DFT results

With r²SCAN+U, we obtain for Li2NiTiO4 in No. 74 a maximum altermagnetic spin splitting of 0.36 eV, an average altermagnetic (AM) splitting of opposite-spin bands of 0.050 eV and an energy of the lowest non-altermagnetic order relative to the lowest altermagnetic order of 34.5 meV per magnetic atom. Calculations on LiAl(CO3)2 in No. 122 with HSE yield a computed bandgap energy of 7.11 eV. With r²SCAN, we obtain for NaGeB3 in No. 58 a computed E_g (direct) of 2.73 eV. Measurements on CdTe (F-43m) find a formation enthalpy of -92.5 kJ/mol (single crystal, 298 K). With r²SCAN+D4, we obtain for zinc-blende CdTe in F-43m an E_form of -0.55 eV/atom. Calculations on chalcopyrite copper aluminium diselenide with r²SCANh yield an E_form of -0.82 eV/atom. With PBE+U, we obtain for CrAsO4 in I41md a net spin moment of 0.00 μ_B/atom. Calculations on NaMnAsPO7 in No. 1 with PBE+U yield a crystallographic density D_x of 3.67 g cm⁻³. With r²SCAN, we obtain for TaIr7 in No. 225 a modulus of rigidity (G) of 225 GPa and a Young's modulus (Y) of 559 GPa. Calculations on MnPdF5 in C2/c with r²SCAN+U fit to orders yield a Curie-Weiss temperature from energy mapping of -58 K and a mean-field T_N from exchange constants fitted to magnetic orderings of 240 K. With r²SCAN, we obtain for MnFeB in P4/mbm a maximum atomic magnetic moment μ_max of 2.75 μB, a spin polarization ratio at the Fermi energy (absolute value) of 21 % and an energy of the lowest non-ferromagnetic order relative to the ferromagnetic state of 52 meV per magnetic atom. With GGA-PBE, we obtain for ThUCoRu5 in No. 123 an average volume per atom of 16.3 Å^3/atom. With r²SCAN+rVV10, we obtain for CsNiI3 in Pm-3m an E_form of -0.85 eV/atom.